DFT results

Cu3GaAl2O6 (space group P-3m1) by DD-RSH-CAM with spin-orbit coupling -> computed bandgap 3.81 eV
KTl2Cl3 (space group Cmmm) by r²SCAN -> V/N 31.0 A^3/atom
rhombohedral Ba7Bi8O24 (space group R32, no. 155) by r2SCAN+rVV10 -> energy width ΔE of the transparent range above the lowest plasmon resonance 0.61 eV, width of the photon-energy range with indefinite permittivity 0.00 eV, CIELAB chroma 20, L* 33, a* value -10, colour coordinate b* -18
monoclinic ZnGaGeN3 (space group P21, no. 4) by r²SCAN -> V/N 11.3 A^3/atom
monoclinic RuO4 (space group C2/c, no. 15) by HSE06 with spin-orbit coupling -> valley splitting Δv of the valence band edge at the HSE06 level 0.000 meV, Rashba contribution to the spin texture at the conduction band edge (HSE06) 0.00 %, HSE06 Rashba fraction of the VBM spin texture 0.00 %
orthorhombic CsCdAlAs2 (space group Pnma, no. 62), (100) facet by r2SCAN+rVV10 -> valence band maximum below the vacuum level 2.52 eV
trigonal Rb6SiH3I5 (space group P3m1, no. 156) by r2SCAN+rVV10 -> V/N 39.1 A^3/atom
sulvanite-type Cu3VTe4 by r2SCAN+rVV10 -> formation enthalpy -0.28 eV per atom
rhombohedral AgBiTi2O6 (space group R3, no. 146) by Meep, on r2SCAN with the gap of HSE06 -> metalens zone efficiency at 633 nm 57 %
trigonal Sc2C (space group P-3m1, no. 164) by r2SCAN, with independent particles -> film k at 248 nm 1.84, optical constant n of the film at a wavelength of 248 nm 1.78
rhombohedral LiBa3CeMgCd4As7 (space group R3m, no. 160), U: 5, valence: 3 by r2SCAN+U, with Ce³⁺ and U = 5 eV -> energy gap Eg including the 4f states at the r2SCAN+U level 0.00 eV
tetragonal Hf2Al5Si (space group P-4m2, no. 115) by r²SCAN -> formation enthalpy -0.43 eV per atom
CeHf7O16 (space group C2) by r²SCAN -> mass density 9.08 g/cc, E_hull (compound itself excluded from the hull) 54 meV/atom, cohesive energy per atom 7.65 eV per atom
orthorhombic ordered Ga0.75Al0.25P (space group Pmn21, no. 31) by HSEsol -> computed Eg^dir 2.17 eV, computed band gap with SOC 2.04 eV, mass density 3.73 g/cc, E_hull (compound itself excluded from the hull) 10 meV/atom
cubic CsFeO2 (space group Fd-3m, no. 227) by r2SCAN+U -> net magnetic moment μ 0.00 μB per atom
orthorhombic K2PtS2 (space group Immm, no. 71) by HSE06 -> computed Eg^dir 3.09 eV, computed band gap with SOC 2.42 eV
monoclinic BaRuO4 (space group P21/c, no. 14) by r²SCAN -> maximum local moment m_max 0.79 μ_B, saturation magnetization 0.00 T, energetic preference for ferromagnetism over the lowest-lying alternative ordering -5 meV per magnetic atom
Sr4ZnSi7 (space group P3m1) by r²SCAN -> V/N 23.3 A^3/atom
orthorhombic Sc4SbS2 (space group Cmcm, no. 63), (131) facet by r²SCAN -> surface energy per unit area 0.98 J/m^2
monoclinic Li2Ba4SrGa2P4H2S2 (space group Pm, no. 6) by r²SCAN -> shear modulus G 30 GPa, Young's modulus 73 GPa
orthorhombic Pt5Si3 (space group Fmmm, no. 69) by r²SCAN -> Fermi velocity (RMS average) 9.43 10⁵ m/s, intraband plasma frequency for a-axis polarisation 5.38 eV, plasma frequency along the b axis 6.81 eV, ωp (E ∥ c) 5.48 eV
tetragonal zircon BiVO4 (space group I41/amd) by r2SCAN+D4 -> shear modulus G 38 GPa, Young's modulus 104 GPa
tetragonal CuIn2AsTe2 (space group I-4m2, no. 119), temperature: 300 by Boltzmann equation in PET-MAD, on a structure that the potential relaxed and DFT didn't -> Tr(κL)/3 at room temperature (BTE, ML interatomic potential) 9.10 W/m·K, largest principal value of the lattice thermal conductivity tensor at room temperature (machine learning interatomic potential, phonon BTE) 9.75 W/m·K, κL along the lowest-κ direction at room temperature (MLIP, BTE) 7.81 W/m·K, max/min LTC anisotropy at room temperature (MLIP-BTE) 1.25, directionally averaged lattice thermal conductivity κL of the isotopically pure crystal at room temperature from the phonon BTE with an ML potential 9.20 W/m·K, avg. phonon linewidth/frequency (300 K, BTE, ML potential) 1.24 %
orthorhombic Cs5SiBiAs2 (space group Pnma, no. 62), (001) facet by r²SCAN -> valence band maximum below the vacuum level 1.80 eV
tetragonal ScTiNi2 (space group P4/mmm, no. 123) by LDA -> μs (repulsion due to spin fluctuations) 0.22
monoclinic Cu3Zn2Ga (space group P2/c, no. 13) by r²SCAN -> shear modulus G 48 GPa, Young's modulus 128 GPa
rucklidgeite (PbBi2Te4), temperature: 600, bands: hse06, carriers: holes, doping: 19 by phonons at Γ and the response to a field (r2SCAN+rVV10) -> relative permittivity εr (static, AMSET input) 88.0, effective polar phonon frequency in energy units 15 meV
cubic SiO2 (space group Ia-3d, no. 230) by PBEsol -> net magnetic moment μ 0.00 μB per atom
V5Ge3 (space group I4/mcm) by r²SCAN -> shear modulus G 113 GPa, Young's modulus 268 GPa
triclinic ZnTaO3 (space group P-1, no. 2) by r²SCAN -> bulk modulus K 161 GPa
Li2MgHfNb2W3O18 (space group P1) by r²SCAN -> formation enthalpy -2.69 eV per atom
trigonal ZnGe4Te5 (space group P3m1, no. 156), carriers: electrons by PBEsol, with HSE06's band energies (remark: not converged) -> best-axis electron mobility from a full-matrix-element calculation 270 cm2/V·s, basal-plane electron mobility (tetragonal, trigonal or hexagonal crystal) 270 cm2/V·s